DFT results

formula	system	method	remark	Nb–O interatomic distance for the new bond in the product structure [Å]
hydroxylated m-HfO2(-111) (2.3 terminal OH nm⁻², 2.3 bridging OH nm⁻²)	reaction O-H* + NbCl5 → O-NbCl4* + HCl (first ligand exchange), cell area 1.31 nm²	r2SCAN+rVV10	a surface atom is also pulled from its site; other bonds change too	1.89